[DFT-HSE06] nitrogen substituting for oxygen in amorphous InGaZnO4 with a low density of 5.53 g/cm³, Fermi level at the conduction-band minimum, relative to ½N2 and ½O2 (remark: a learned potential made the glass; not checked against measurements, and a related check on crystals missed; a single hole may be bound too weakly): standard deviation of the formation energy over sites, charge state 0 = 0.19 eV